First-principles data

Si (Fd-3m), S on Si's site at the Lomer edge dislocation, Burgers vector 1/2⟨110⟩, line along ⟨110⟩, glide plane (001), core structure: 5/7 ring, one defect per 15.4 Å of line by r²SCAN (remark: the crystal between the cell's cores is strongly sheared) => nearest-neighbor distance of S at the dislocation core, charge state +1 2.25 Å, Löwdin Q(S), core site, charge state +1 -0.09 e, Hirshfeld moment on the S atom at the dislocation core (q = +1) 0.04 μB, lowest-energy site to core center distance (q = +1) 5.2 Å, Voronoi excess volume, before segregation, of its most favourable core site at charge +1 1.9 %
Ta (Im-3m), interstitial S at the 1/2⟨111⟩ 71° mixed dislocation, Burgers vector 1/2⟨111⟩, line along ⟨111⟩, glide plane (110), one defect per 8.5 Å of line by GGA-PBEsol => bulk value of the shortest S bond length 2.22 Å, Löwdin atomic charge on S (bulk) 0.30 e
SiC (F4̄3m), S on C's site at the Si core of the 30° Shockley partial, Burgers vector 1/6⟨112⟩, line along ⟨110⟩, glide plane (111), core structure: glide set, with its core atoms paired along the line, one defect per 12.3 Å of line by r²SCAN => nearest-neighbor distance of S at the dislocation core, charge state +2 2.15 Å, Löwdin Q(S), core site, charge state +2 -0.04 e, lowest-energy site to core center distance (q = +2) 2.7 Å, Voronoi excess volume, before segregation, of its most favourable core site at charge +2 6.6 %
Ru (P63/mmc), S on Ru's site at the basal ⟨a⟩ edge dislocation, Burgers vector 1/3⟨11-20⟩, line along ⟨1-100⟩, glide plane (0001), one defect per 9.3 Å of line by GGA-PBEsol => bulk value of the shortest S bond length 2.36 Å, Löwdin atomic charge on S (bulk) -0.01 e
InP (F4̄3m), S on P's site at the In core of the Lomer edge dislocation, Burgers vector 1/2⟨110⟩, line along ⟨110⟩, glide plane (001), core structure: 5/7 ring, one defect per 16.7 Å of line by r²SCAN (remark: the crystal between the cell's cores is strongly sheared) => nearest-neighbour distance of S in the bulk, charge state +1 2.65 Å, net charge on the sulfur atom from Löwdin population analysis, for the bulk defect with total charge +1 -0.28 e